low-density amorphous structure of InGaZnO4 at 4.75 grams per cubic centimetre, O atom (bonded to 1 In and 2 Zn; 3.37 Å from the defect) at an O vacancy (charge +2; the missing O was bonded to 3 In and 1 Ga; nearest metals In at 2.4 Å, In at 2.6 Å, Ga at 2.7 Å, In at 3.0 Å and Zn at 3.6 Å)
functional: r2SCAN meta-GGA
remark: such values missed their lab check; a learned potential made the glass; the structure isn't a minimum in HSE06; includes a lasting rearrangement of the glass
nuclear quadrupole coupling constant C_Q of ¹⁷O: 6.19 MHz
EFG tensor asymmetry: 0.52